1. triclinic Cu3Nb2O8 in P-1, temp. 300 K: r2SCAN median phonon MFP for thermal transport 40 nm, κ-weighted median phonon speed 2.9 km s⁻¹, τ_median of heat-conducting phonons 12 ps